With r²SCAN+rVV10, we obtain for the (0001) surface plane of LiBeSb (R3m) (alternative termination) a surface energy of 0.71 J/m². Calculations on Ca3Y2As3 (P6_3/mcm) with r2SCAN yield a net magnetic moment of 0.00 μB per atom. With AMSET without the carriers' screening of phonons (r²SCAN's bands fitted to HSE06's, with spin-orbit coupling), we obtain for AuAlGeTe4 (I-4) (temperature: 600, bands: hse06, carriers: holes, doping: 19) a mobility of holes at 600 K by AMSET of 173 cm²/(V s), a mobility of holes at 600 K by AMSET along the second-best axis of 190 cm²/(V s), a share of polar phonons in the pure crystal's scattering of holes at 600 K of 89 %, a rate at which polar phonons scatter holes in the pure crystal at 600 K of 26.3 per ps, a mobility with 10¹⁹ holes per cm³ at 600 K by AMSET of 109 cm²/(V s) and a conductivity with 10¹⁹ holes per cm³ at 600 K by AMSET of 174 S/cm. With r2SCAN, we obtain for the (001) surface plane of Cs2Te3 (Cmc2_1) a surface energy of 0.14 J/m².